Q: What does DFT (r2SCAN) give for the oxygen-vacancy–fluorine complex near the interface of o-Hf0.5Zr0.5O2(100) grown on a-SiO2 (in o-Hf0.5Zr0.5O2, 3.0 Å away from interface 1) (remark: one site in one model; shallow levels aren't counted)?
A: The stable charge across the gap of orthorhombic Hf0.5Zr0.5O2 is 1 e.